{"compound": "Al2GaLi3O6", "space_group": "C2/m", "system": "gap: G0W0", "method": "the Bethe-Salpeter equation (on r2SCAN's bands, from G0W0's gap)", "computed lowest dipole-allowed excitonic transition energy (using the G_0W_0 gap) [eV]": 8.20}
{"compound": "BaAl4O7", "space_group": "Pnma", "method": "the Bethe-Salpeter equation (on r2SCAN's bands, from G0W0's gap)", "computed lowest dipole-allowed excitonic transition energy (using the G_0W_0 gap) [eV]": 7.19}
{"compound": "HBO2", "space_group": "P21", "system": "gap: G0W0", "method": "the Bethe-Salpeter equation (on r2SCAN's bands, from G0W0's gap)", "computed lowest dipole-allowed excitonic transition energy (using the G_0W_0 gap) [eV]": 9.95}
{"compound": "KPO3", "space_group": "Pnma", "system": "gap: G0W0", "method": "the Bethe-Salpeter equation (on r2SCAN's bands, from G0W0's gap)", "computed lowest dipole-allowed excitonic transition energy (using the G_0W_0 gap) [eV]": 7.32}